First-principles data

## In$_{2}$WO$_{6}$ (Pbcn), spin-unpolarized
r2SCAN+rVV10 results
enthalpy of formation: -2.1 eV atom⁻¹

## aluminium selenide (R3m)
r2SCAN+rVV10 results
theoretical density: 4.20 g/cm³
cohesive energy per atom: 4.09 eV atom⁻¹
observed: Al2Se3 (defect wurtzite, P63mc): density = 3.91 g/cm³; Al2Se3 (phase not stated): cohesive energy = 3.93 eV per atom (heats of formation)

## Ti$_{2}$CrGe (F-43m)
r²SCAN results
shear modulus: 63.1 GPa
Young's modulus (Y): 161 GPa

## BaNiTe$_{3}$ (Pm-3m)
r²SCAN results
enthalpy of formation: -0.7 eV atom⁻¹